First-principles data

PBEsol+DMFT gives Co5Ge (space group P-3m1, trigonal) (at p = 10 GPa) a highest long-lived on-site d-electron moment in the paramagnetic (PM) phase of 1.399 Bohr magnetons, a largest instantaneous d-shell moment m_inst of 1.788 Bohr magnetons and a quasiparticle mass enhancement of 2.740.

PBEsol+DMFT predicts that WRh2Ga (space group I4/mmm, tetragonal) has a highest long-lived on-site d-electron moment in the paramagnetic (PM) phase of 0.054 Bohr magnetons, a largest instantaneous d-shell moment m_inst of 1.239 Bohr magnetons and a quasiparticle mass enhancement of 1.060.

PBEsol+DMFT gives MnPt7 (space group Cmmm) a highest long-lived on-site d-electron moment in the paramagnetic (PM) phase of 3.913 Bohr magnetons and a largest instantaneous d-shell moment m_inst of 4.027 Bohr magnetons.

PBEsol+DMFT predicts that MnFeSe2 (space group P-4m2, tetragonal) (-1.5% [001] uniaxial strain) has a highest long-lived on-site d-electron moment in the paramagnetic (PM) phase of 2.502 Bohr magnetons and a largest instantaneous d-shell moment m_inst of 3.011 Bohr magnetons.